Q: What does MACE-MPA-0 (machine-learned potential) give for AlNb$_3$ (Immm, No. 71) (remark: without LO-TO splitting)?
A: The highest-frequency Γ mode without LO–TO splitting is 275 cm-1.